Calculated properties

TaSe3 (No. 11), Sr substituting for Ta (SrTa) (site 1 of 2), 1 in 12 by PET-OMat-S (machine-learned potential) (remark: doubtful: it includes the strain energy of another functional's geometry) → substitution energy 0.54 eV
HfFe4Pt (F-43m), Ta substituting for Hf, 1 in 4 by hybrid DFT (HSE06) (remark: doubtful: it includes the strain energy of another functional's geometry) → substitution energy 0.77 eV
CdHg5SeTe5 (No. 1), I substituting for Te (ITe) (site 1 of 5), 1 in 10 by hybrid DFT (HSE06) (remark: doubtful: it includes the strain energy of another functional's geometry) → substitution energy 0.13 eV
Sr2CrNbO6 (No. 12), N substituting for O (NO) (5-fold site), 1 in 18 by DFT (r2SCAN) (remark: not the ground state; doubtful) → substitution energy 4.49 eV
ZrRhP (No. 62), Fe substituting for Rh (FeRh), 1 in 8 by hybrid DFT (HSE06) → substitution energy 2.72 eV
CaPtZnAl2 (No. 107), Au substituting for Zn (AuZn), 1 in 9 by DFT (r2SCAN) → substitution energy -0.91 eV
AgInSe2 (No. 166), Ru substituting for Ag (RuAg), 1 in 13 by DFT (r2SCAN) → substitution energy 0.55 eV
BaCaGe (No. 62), Na substituting for Ca (NaCa), 1 in 8 by DFT-LDA (remark: doubtful: it includes the strain energy of another functional's geometry) → substitution energy 1.10 eV
CrSnO2 (No. 194), Sb substituting for Sn (SbSn), 1 in 8 by DFT (PBEsol) → substitution energy 0.47 eV
MnAu2 (No. 62), Zn substituting for Mn (ZnMn), 1 in 8 by DFT (PBEsol) → substitution energy -0.48 eV
In2S3 (R-3c), Fe substituting for In, 1 in 16 by r2SCAN+rVV10 (remark: doubtful: it includes the strain energy of another functional's geometry) → substitution energy 1.23 eV
Mg5Al9 (R-3m), Pb substituting for Al (site 1 of 3), 1 in 36 by optB86b-vdW (remark: doubtful: it includes the strain energy of another functional's geometry) → substitution energy 0.68 eV
Ca4MgAg5 (No. 123), Sc substituting for Ca (ScCa) (8-fold site), 1 in 16 by vdW-DF-C09 (remark: doubtful: it includes the strain energy of another functional's geometry) → substitution energy 0.21 eV
Ti3CN2 (No. 11), Si substituting for C (SiC), 1 in 4 by DFT (PBEsol) → substitution energy 4.25 eV
InGaAsSb (P2221), Bi substituting for Sb, 1 in 8 by hybrid DFT (HSE06) (remark: doubtful: it includes the strain energy of another functional's geometry) → substitution energy 0.50 eV
C15 TiCo2 (No. 227), Ca substituting for Ti (CaTi), 1 in 8 by DFT-LDA (remark: doubtful: it includes the strain energy of another functional's geometry) → substitution energy 1.83 eV